rhombohedral GaIr₃Tb₂ [R-3m, no. 166] by DFT (r2SCAN) → formation enthalpy -0.93 eV atom⁻¹
hexagonal Ga₂PTi₆ [P-62m, no. 189] by DFT (r2SCAN) → formation enthalpy -0.71 eV atom⁻¹
triclinic Ca₇MgO₁₆ [P1, no. 1] by DFT (PBEsol) → formation enthalpy -1.98 eV atom⁻¹
tetragonal Ga₂GeN₄Zn [I-42m, no. 121] by DFT (r2SCAN) → formation enthalpy -0.47 eV atom⁻¹
cubic Ir₃₁Nb [Pm-3m, no. 221], spin-restricted by DFT (r2SCAN) → formation enthalpy -0.06 eV atom⁻¹
rhombohedral In₂LaTe₄ [R-3m, no. 166] by rev-vdW-DF2 → formation enthalpy -0.65 eV atom⁻¹
orthorhombic GeIn₂La₅ [Pbam, no. 55] by DFT (r2SCAN) → formation enthalpy -0.61 eV atom⁻¹
monoclinic In₁₁Mo₁₂O₄₈Sb [C2/m, no. 12] by r2SCAN+U → formation enthalpy -1.95 eV atom⁻¹
tetragonal AlMnSi [I4mm, no. 107] by DFT (r2SCAN) → formation enthalpy -0.28 eV atom⁻¹
Ra3Co2O7 [P2/c] by DFT (r2SCAN) → formation enthalpy -1.97 eV atom⁻¹
monoclinic MnNiSi₂ [P2₁, no. 4] by DFT (r2SCAN) → formation enthalpy -0.39 eV atom⁻¹
trigonal Al₂Ga₄O₉ [P-3c1, no. 165] by hybrid DFT (HSE06) → formation enthalpy -2.33 eV atom⁻¹
rhombohedral Bi₃SbTe₆ [R3m, no. 160] by r2SCAN+D4 → formation enthalpy -0.23 eV atom⁻¹
orthorhombic AuN₁₂Zr₂₃ [Pmm2, no. 25], spin-restricted by DFT (r2SCAN) → formation enthalpy -1.29 eV atom⁻¹
tetragonal Ba₁₆GeHf₇O₃₂ [P4/mmm, no. 123] by DFT (r2SCAN) → formation enthalpy -3.31 eV atom⁻¹
monoclinic SeTeTi [P2₁/m, no. 11] by r2SCAN+rVV10 → formation enthalpy -1.06 eV atom⁻¹